DFT results

According to DFT-LDA, α-PbO2-type TiO2 with 1 B for Ti and 1 F for O in 16 formula units (lowest arrangement found, stress-free) (remark: the same calculation in r2SCAN+rVV10 missed its lab check; the rutile cell can't hold a distortion that may lower it; these methods wrongly put other TiO2 phases below rutile; the α-PbO2-type cell's phonons weren't tested) has an energy relative to the rutile phase of -5.2 meV per formula unit.

At the DFT (PBEsol) level, anatase TiO2 with 1 Pb for Ti and 2 interstitial H in 16 formula units (lowest arrangement found, stress-free) (remark: the same calculation in r2SCAN+rVV10 missed its lab check; the rutile cell can't hold a distortion that may lower it; these methods wrongly put other TiO2 phases below rutile) shows an energy relative to the rutile phase of -68.7 meV per formula unit.

According to r²SCAN+rVV10, Lu/F co-substituted TiO2 (α-PbO2 type, 16 f.u., 1 Lu replacing Ti and 1 F replacing O) (lowest arrangement found, stress-free) (remark: this method missed its lab check; the rutile cell can't hold a distortion that may lower it; these methods wrongly put other TiO2 phases below rutile; the α-PbO2-type cell's phonons weren't tested) has an energy relative to the rutile phase of -31.0 meV per formula unit.

At the HSE06 on r²SCAN+rVV10 geometries level, the alpha-PbO2-type polymorph of TiO2 with 2 indium and 1 tungsten co-substituted for titanium in every 16 formula units (lowest arrangement found, stress-free) (remark: the same calculation in r2SCAN+rVV10 missed its lab check; the rutile cell can't hold a distortion that may lower it; these methods wrongly put other TiO2 phases below rutile; the α-PbO2-type cell's phonons weren't tested) shows an energy relative to the rutile phase of -30.7 meV per formula unit.

At the r²SCAN+rVV10 level, V/N co-substituted TiO2 (α-PbO2 type, 16 f.u., 1 V replacing Ti and 1 N replacing O) (lowest arrangement found, stress-free) (remark: this method missed its lab check; these methods wrongly put other TiO2 phases below rutile; the α-PbO2-type cell's phonons weren't tested) shows an energy relative to the rutile phase of -22.8 meV per formula unit.

At the HSE06 on r²SCAN+rVV10 geometries level, α-PbO2-type TiO2 with 4 P for Ti and 1 Ti vacancy in 16 formula units (lowest arrangement found, stress-free) (remark: the same calculation in r2SCAN+rVV10 missed its lab check; the rutile cell can't hold a distortion that may lower it; the α-PbO2-type cell is partly reconstructed; these methods wrongly put other TiO2 phases below rutile; the α-PbO2-type cell's phonons weren't tested) shows an energy relative to the rutile phase of -43.9 meV per formula unit.